Calculated properties

Compound; Space group; Case; Functional; Remark; Result
GaIn₄As₃P₂; R3m; -; PET-MAD-S 1.6 (machine-learned potential); -; frequency of the lowest Γ-point optical mode (negative values denote imaginary frequencies) 34.73 cm^-1
NbPd₂; Immm; at 4 GPa; r2SCAN meta-GGA; -; cell volume per atom 15.3 Å³/atom
ZrNbRu; I4mm; -; GGA-PBEsol; -; elastic Debye temperature θD 391.0 K
half-Heusler TiPtGe; F-43m; at 6 GPa; HSE06 hybrid DFT; -; calculated VBM–CBM gap 1.71 eV
BeCdZn2Te4; R3m; -; r2SCAN meta-GGA; -; average electron effective mass 0.13 m₀
NaK₂TlBr₄; Cmmm; -; GGA-PBEsol; -; "hole eff. mass (directional harmonic avg.) 1.997 m₀; Hill shear modulus 8.46 GPa; Young's modulus E in the Hill approximation 21.92 GPa; highest Gamma-point phonon wavenumber of the calculated cell 148.4 cm^-1; energy relative to the composition-weighted average of NaTl₃Br₄ and NaK₃Br₄ in their Cmmm forms -3.522 meV atom⁻¹; Poisson's ratio (Voigt–Reuss–Hill average) 0.295"
LaPrPt₁₀; Immm; -; HSE06 hybrid DFT; -; calculated VBM–CBM gap 0.00 eV
AgZrTa; Cmme; -; GGA-PBEsol; -; formation energy from the elements 0.02 eV atom⁻¹
NaAlAsH; P6₃mc; +1% uniaxial strain along [11-20]; DD-PBE0; -; calculated Eg^dir 3.456 eV
Na₃Ag₂AuF₆; C2/m; -0.8% biaxial strain in the (001) plane; GGA-PBEsol; -; cell volume per atom 14.8 Å³/atom
InAl₂AsSb₂; Cm; -; HSE06 hybrid DFT; -; cell volume per atom 29.0 Å³/atom
Mg₂Se₃S; Pm; -; r²SCAN+D4; doubtful; hole eff. mass (directional harmonic avg.) 0.580 m₀